r2SCAN predicts that rock-salt YP (space group Fm-3m) has a phonon-limited resistivity at 300 K along the most conductive direction (r2SCAN) of 34.50 μΩ cm, a ratio of the largest to the smallest principal resistivity calculated with r2SCAN of 1, a r2SCAN electron-phonon resistivity at 77 K in the Ziman approximation of 2.62 μΩ cm, a phonon-limited temperature coefficient of resistivity α (r2SCAN, 300 K) of 0.406 % per K, a Drude relaxation time at 300 K (r2SCAN) of 49.6 fs and a ħω_p (r²SCAN) of 1.69 eV.